First-principles data

r²SCAN gives sulfur interstitial migration in rutile germanium dioxide (P4_2/mnm, No. 136) (path: the lowest for long-range travel along one line, charge 0) (remark: a rival form or path lies close; not checked against measurements) a pressure derivative of the migration barrier, dE_m/dP of -1.9 Å^3, a dE_m/dε for in-plane biaxial strain, (001) plane (ε > 0 in tension) of 137 meV/% and a slope of the hopping barrier versus tensile strain for uniaxial loading along [100] of 36 meV/%.